DFT results

According to r2SCAN+U, BaCuO2 (P4/mmm) has a largest spin moment within a sphere of 0.52 μB.
According to DFT (r2SCAN), the Ti-V-Ga compound Ti<sub>3</sub>V<sub>3</sub>Ga<sub>2</sub> (R32) has a largest spin moment within a sphere of 1.38 μB.
At the DFT (r2SCAN) level, Ca<sub>4</sub>Ru<sub>6</sub>O<sub>19</sub> (calcium ruthenium oxide) (I23) shows a largest spin moment within a sphere of 1.34 μB.
At the r2SCAN+rVV10 level, Y<sub>5</sub>CoTe<sub>2</sub> (yttrium cobalt telluride) (Pnma) shows a largest spin moment within a sphere of 1.15 μB and a best other order less best altermagnet of -34 meV per magnetic atom.
According to r2SCAN+rVV10, PuCl4F (I4/m) has a largest spin moment within a sphere of 3.09 μB.
At the r2SCAN+U level, Ba3Fe2InO8 (P-3m1) shows a largest spin moment within a sphere of 3.43 μB.
According to DFT (r2SCAN), VP<sub>4</sub> (vanadium phosphide) (C2/c) has a largest spin moment within a sphere of 1.62 μB.
According to r2SCAN+rVV10, Tl<sub>2</sub>CaPaS<sub>4</sub> (thallium calcium protactinium sulfide) (P2/m) has a largest spin moment within a sphere of 0.76 μB.
At the DFT (r2SCAN) level, Pu<sub>2</sub>O<sub>2</sub>S (P-3m1) shows a largest spin moment within a sphere of 4.30 μB.
According to r2SCAN+rVV10, NiAl<sub>2</sub>S<sub>4</sub> (nickel aluminum sulfide) (R-3m) has a largest spin moment within a sphere of 1.42 μB.
At the DFT (r2SCAN) level, TlCr<sub>4</sub>VS<sub>8</sub> (thallium chromium vanadium sulfide) (Cm) shows a largest spin moment within a sphere of 2.74 μB.
According to DFT (r2SCAN), KFeNpN3 (P-1) has a largest spin moment within a sphere of 2.45 μB.
According to DFT (r2SCAN), SrMnPtO<sub>6</sub> (strontium manganese platinum oxide) (P312) has a largest spin moment within a sphere of 2.29 μB.
At the DFT (r2SCAN) level, BaPtGeO<sub>6</sub> (P312) shows a largest spin moment within a sphere of 0.55 μB.
At the r2SCAN+rVV10 level, Cm<sub>2</sub>BrCl<sub>5</sub> (Pm) shows a largest spin moment within a sphere of 6.76 μB.
At the DFT (r2SCAN) level, LaMn6Ge6 (Amm2) shows a largest spin moment within a sphere of 3.54 μB.
According to r2SCAN+U, MgMnP4O12 (C2/c) has a largest spin moment within a sphere of 4.22 μB, a mean spin splitting in the top 1 eV of filled states of 0.003 eV and a mean spin splitting in the bottom 1 eV of empty states of 0.010 eV.
According to DFT (r2SCAN), MnFeAl2 (Pmmm) has a largest spin moment within a sphere of 3.29 μB.
According to DFT (r2SCAN), the Ca-Fe-Sn compound Ca<sub>4</sub>FeSn<sub>8</sub> (Pmm2) has a largest spin moment within a sphere of 2.52 μB.
According to DFT (r2SCAN), PuReB<sub>4</sub> (plutonium rhenium boride) (Pbam) has a largest spin moment within a sphere of 4.30 μB and a best other order less best altermagnet of -94 meV per magnetic atom.
According to DFT (r2SCAN), the Gd-Cu-Pb compound GdCuPb (P6<sub>3</sub>mc) has a largest spin moment within a sphere of 7.12 μB and a best other order less best altermagnet of -19 meV per magnetic atom.
According to DFT (r2SCAN), Pb2PaVO6 (P21/c) has a largest spin moment within a sphere of 1.48 μB, a mean spin splitting in the top 1 eV of filled states of 0.007 eV, a mean spin splitting in the bottom 1 eV of empty states of 0.009 eV and a best other order less best altermagnet of 0.8 meV per magnetic atom.
At the DFT (r2SCAN) level, Zr<sub>5</sub>VSb<sub>2</sub> (zirconium vanadium antimonide) (I4/mcm) shows a largest spin moment within a sphere of 1.00 μB.
At the DFT (r2SCAN) level, the Hf-Mn-Ga compound Hf<sub>2</sub>MnGa<sub>3</sub> (P6<sub>3</sub>/mmc) shows a largest spin moment within a sphere of 3.36 μB and a best other order less best altermagnet of -80 meV per magnetic atom.